Calculated properties

According to r2SCAN, SnSi4C [Cm] has an average distance between each Si atom and its closest neighbour of 2.152 Å.